MACE-MPA-0 (machine-learned potential) gives Zr3Ta4C7 in R3m (-3% biaxial strain in the (0001) plane) an atomic volume of 11 Å³/atom.
PBEsol gives trigonal NbGe2O6 in P-31m (remark: without LO-TO splitting) a highest phonon wavenumber at q = 0 (without LO–TO splitting) of 673 cm-1.